transition-state theory on optB88-vdW//r2SCAN+rVV10 (no better than guessing on published processes) predicts that the initial uptake of bis(ethylbenzene)molybdenum after the inhibitor ethanol (100 Pa; a layer with a one-molecule gap in each cell wherever it stays) on clean TiN(100) vs. a-SiO2 with 4.1 OH/nm² (precursor pressure of 10 Pa) (remark: r2SCAN+rVV10 missed its lab check on sticking probabilities; first steps on ideal surfaces, not a film's selectivity; one patch of a glass that a learned potential made; the limits are for a further step that takes 1 s or no time; the slab has a lower form; this approach missed its lab check on selectivity; uptake on SiO2 is rough; uptake on TiN(100) is rough) has a lower limit of log10 of the uptake rate on TiN(100) over that on SiO2 (150 °C) of -22.9, a lower limit of log10 of the uptake rate on TiN(100) over that on SiO2 (250 °C) of -17.6, a lower limit of log10 of the uptake rate on TiN(100) over that on SiO2 (350 °C) of -14.7, a upper limit of log10 of the uptake rate on TiN(100) over that on SiO2 (150 °C) of -19.7, a upper limit of log10 of the uptake rate on TiN(100) over that on SiO2 (250 °C) of -13.3 and a upper limit of log10 of the uptake rate on TiN(100) over that on SiO2 (350 °C) of -8.9.